GGA-PBE run on wurtzite MgTe, biaxially strained by +1% in the (0001) plane, cell otherwise fixed finished: harmonic mean of the directional hole effective masses = 0.455 mₑ, ΔE vs. the undeformed cell = 1.620 meV/atom, average in-plane stress (σ_xx + σ_yy)/2 (tensile > 0) = 0.759 GPa
BLYP+D3(BJ) run on Sn2S3Se (space group Cm), -1.2% biaxial strain in the (100) plane finished: harmonic mean of the directional hole effective masses = 0.824 mₑ